DD-RSH-CAM predicts that Al-site Rh (Rh_Al) in luzonite Ga3AlAs4 (space group P-43m) (an ordered alloy) has a shortest Rh–As separation, defect charge -1 of 2.44 Å, an off-center displacement of Rh (charge state -1) of 0.01 Å, a shortest Rh–As separation, defect charge -2 of 2.40 Å and an off-center displacement of Rh (charge state -2) of 0.24 Å.